Within r²SCAN, the (0001) surface of Y4PdAg2Ga [R-3m] (ending in half a plane of Ag over Y) is found to have an average surface energy of 1.20 J/m^2 and a mean tensile surface stress τ (in-plane average) of 1.7 N/m.
Within r²SCAN, the (001) surface of LaRu₂Al₂B [P4/mmm] (top layer La, then Al and, on the other side, top layer Al, then Ru₂B) is found to have an average surface energy of 1.43 J/m^2 and a mean tensile surface stress τ (in-plane average) of 1.1 N/m.
Within r²SCAN, the (100) surface of Ba₂PdPtIn₄ [Amm2] (top layer half a layer of In, then In and BaPt and, on the other side, top layer half a layer of In, then BaPd) is found to have an average surface energy of 0.84 J/m^2 and a mean tensile surface stress τ (in-plane average) of 0.5 N/m.
The (010) surface of MgTi₅O₁₀ [P2₁/m] (top layer MgTiO₂, then 2 O and, on the other side, top layer 2 O, then Ti₂O₂) was studied in r²SCAN, where its average surface energy equals 1.14 J/m^2 and its mean tensile surface stress τ (in-plane average) equals 0.3 N/m.
The (001) surface of PdAgAu2 [P4/mmm] (ending in PdAg over 2 Au and, on the other side, ending in 2 Au over PdAg) was studied in r²SCAN, where its average surface energy equals 1.26 J/m^2 and its mean tensile surface stress τ (in-plane average) equals 1.9 N/m.
The (101) surface of LaNi2In [Pmma] (ending in half a plane of Ni over In and, on the other side, ending in half a plane of Ni over La) was studied in r²SCAN, where its average surface energy equals 1.22 J/m^2 and its mean tensile surface stress τ (in-plane average) equals 1.1 N/m.
Within r²SCAN, the (001) surface of Ba₂Mg₃In₅ [P-4m2] (top layer In, then 2 Mg and, on the other side, top layer Ba, then In) is found to have an average surface energy of 0.81 J/m^2 and a mean tensile surface stress τ (in-plane average) of -0.1 N/m.
The (10-17) surface of Y₈C₃O [R-3m] (top layer 2 Y, then CO and 2 Y and, on the other side, top layer 2 Y, then 2 Y) was studied in r2SCAN+rVV10, where its average surface energy equals 1.42 J/m^2 and its mean tensile surface stress τ (in-plane average) equals 0.8 N/m.
The (101) surface of AgCuCdSnSe₄ [I-4] (top layer half a layer of Cu, then Se and Cd and, on the other side, top layer half a layer of Cu, then Se and Ag) was studied in r2SCAN+rVV10, where its average surface energy equals 0.50 J/m^2 and its mean tensile surface stress τ (in-plane average) equals 0.0 N/m.
Within r2SCAN+rVV10, the (100) surface of Ba₆ZrS₈ [Fm-3m] (top layer Ba₂ZrS₄, then S and, on the other side, top layer S, then Ba₄S₂) is found to have an average surface energy of 0.42 J/m^2, an energy of filled surface states above the top of the valence band of 0.44 eV and a mean tensile surface stress τ (in-plane average) of 0.4 N/m.
Within r²SCAN, the (001) surface of Gd11Y5O24 [C2] (ending in GdO2 over O, 2 Y, O, GdO2, GdO3 and GdY and, on the other side, ending in GdO3 over 2 Gd) is found to have an average surface energy of 1.25 J/m^2, an energy of filled surface states above the top of the valence band of 0.33 eV, a depth of empty surface states below the conduction band minimum of 0.59 eV and a mean tensile surface stress τ (in-plane average) of 0.3 N/m.
Within r²SCAN, the (101) surface of Pd5GaP [P4/mmm] (ending in Pd over Pd and Pd and, on the other side, ending in Pd over Pd and GaP) is found to have an average surface energy of 1.48 J/m^2 and a mean tensile surface stress τ (in-plane average) of 1.9 N/m.